We ran r2SCAN+rVV10 on GdAgSe2(100) (I41md) (top layer GdAgSe2, then GdAgSe2, from the bulk band edges) and found that its ionization energy is 4.18 eV.
We ran r2SCAN+rVV10 with HSE06 band edges on a chlorine atom occupying a sulfur lattice site in RbYS2 (R-3m) (at the chemical potential limit most favorable to the defect) and found that its formation energy with Fermi level at valence band top (charge +1) is -2.03 eV and its formation energy with Fermi level at valence band top (charge 0) is 1.17 eV.
We ran r2SCAN+rVV10 with HSE06 band edges on As vacancy in chalcopyrite MgSnAs2 (I-42d) (in the growth that favours it most) and found that its formation energy with Fermi level at valence band top (charge +3) is 1.99 eV, its formation energy with Fermi level at valence band top (charge +2) is 1.78 eV, its formation energy with Fermi level at valence band top (charge +1) is 1.41 eV, its formation energy with Fermi level at valence band top (charge 0) is 1.91 eV, its formation energy with Fermi level at valence band top (charge -1) is 2.68 eV and its formation energy with Fermi level at valence band top (charge -2) is 4.65 eV.
We ran r2SCAN with HSE06 band edges on a molybdenum atom occupying a vanadium lattice site in BiZn2VO6 (P-1) and found that its zero phonon line (hole capture at charge 0) is 3.12 eV, its relaxation energy (hole capture at charge 0) is 0.84 eV, its mean phonon energy (hole capture at charge 0) is 78 meV, its lower bound on the Huang Rhys factor (hole capture at charge 0) is 10.7, its classical barrier to nonradiative capture (hole capture at charge 0) is 1.55 eV and its emission peak if radiative (hole capture at charge 0) is 2.28 eV.
We ran HSE on an iron atom occupying a gallium lattice site next to a zinc atom occupying a gallium lattice site in beta-gallium oxide and found that its binding energy (positive if they attract) (Fe_Ga(+1) + Zn_Ga(+1) → Fe_Ga–Zn_Ga(+2)) is 0.01 eV, its binding energy (positive if they attract) (Fe_Ga(0) + Zn_Ga(+1) → Fe_Ga–Zn_Ga(+1)) is 0.33 eV, its binding energy (positive if they attract) (Fe_Ga(0) + Zn_Ga(0) → Fe_Ga–Zn_Ga(0)) is 0.35 eV and its binding energy (positive if they attract) (Fe_Ga(0) + Zn_Ga(-1) → Fe_Ga–Zn_Ga(-1)) is 0.03 eV.
When a neutral silicon-site vacancy in ditantalum silicide (I4/mcm) (Si-rich conditions) is calculated with r²SCAN, the unrelaxed formation energy is 3.85 eV and the change of net moment is 0.0 μB.
We ran r²SCAN on matlockite-type terbium oxychloride(001) (top layer Cl, then Tb, from the bulk band edges) (remark: 4f levels left out) and found that its ionization energy is 7.73 eV.
When a lithium atom occupying a zinc lattice site in ordered ZnSn0.5Si0.5N2 (Pmn21) is calculated with r2SCAN with HSE06 band edges (remark: further charges may be stable), the unpaired electrons (charge 0) is 1 and the unpaired electrons (charge -1) is 0.00.